1. loss of H⁺ from [MnCl(H2O)5]²⁺ to form [MnCl(OH)(H2O)4]⁺ in aqueous solution: LC-ωPBE-D3(BJ)/SMD//B3LYP-D4 with no outer waters and a literature proton hydration energy (remark: the same calculation in ωB97M-V/SMD missed its lab check; the method's mean absolute error on like measurements is 4.1 log units) acid dissociation constant (pKa) at 25 °C -5.0
2. the aqueous equilibrium [VOF3(HF)(H2O)] ⇌ [VOF4(H2O)]⁻ + H⁺: LC-ωPBE-D3(BJ)/SMD//B3LYP-D4 with no outer waters and a literature proton hydration energy (remark: the same calculation in ωB97M-V/SMD missed its lab check; the method's mean absolute error on like measurements is 4.1 log units) acid dissociation constant (pKa) at 25 °C -8.4
3. dissociation of aqueous [Rh(OH)3(H2O)3] into H⁺ and [Rh(OH)4(H2O)2]⁻: ωB97M-V/SMD//B3LYP-D4 with 12 explicit outer waters plus a DLPNO-CCSD(T) correction found without them (remark: the same calculation in ωB97M-V/SMD missed its lab check; the method's mean absolute error on like measurements is 1.9 log units) acid dissociation constant (pKa) at 25 °C 10.2
4. the aqueous equilibrium [In(NH2OH)(H2O)5]³⁺ ⇌ [In(NH2OH)(OH)(H2O)4]²⁺ + H⁺, ligand, in any protonation state: hydroxylamine: ωB97M-V/SMD//B3LYP-D4 with no outer waters and a literature proton hydration energy (remark: this method missed its lab check; the method's mean absolute error on like measurements is 4.1 log units) acid dissociation constant (pKa) at 25 °C -2.7, standard reaction Gibbs energy at 25 °C -15.3 kJ/mol
5. loss of H⁺ and H2O from [CdF(H2O)5]⁺ to give [CdF(OH)(H2O)3] in water: ωB97M-V/SMD//B3LYP-D4 with no outer waters and a literature proton hydration energy (remark: this method missed its lab check; the method's mean absolute error on like measurements is 4.1 log units; a structure keeps a stray imaginary mode) acid dissociation constant (pKa) at 25 °C 9.7, standard reaction Gibbs energy at 25 °C 55.6 kJ/mol
6. ionization of aqueous C5H9NO4 to C5H8NO4⁻ and H⁺, ligand, in any protonation state: L-glutamate: PBE0-D3(BJ)/SMD//B3LYP-D4 with no outer waters and a literature proton hydration energy (remark: the same calculation in ωB97M-V/SMD missed its lab check; the method's mean absolute error on like measurements is 3.8 log units) acid dissociation constant (pKa) at 25 °C 5.9
7. the aqueous equilibrium C3H6NO3⁻ ⇌ C3H5NO3²⁻ + H⁺, ligand, in any protonation state: L-serinate: ωB97M-V/SMD//B3LYP-D4 with no outer waters and a literature proton hydration energy (remark: this method missed its lab check; the method's mean absolute error on like measurements is 3.0 log units) acid dissociation constant (pKa) at 25 °C 23.7, standard reaction Gibbs energy at 25 °C 135.1 kJ/mol
8. solution-phase equilibrium [BF(OH)3]⁻ ⇄ [BOF(OH)2]²⁻ + H⁺ (solvent: water): ωB97M-V/SMD//B3LYP-D4 with 12 explicit outer waters (remark: this method missed its lab check; the method's mean absolute error on like measurements is 1.6 log units) acid dissociation constant (pKa) at 25 °C 17.4, standard reaction Gibbs energy at 25 °C 99.5 kJ/mol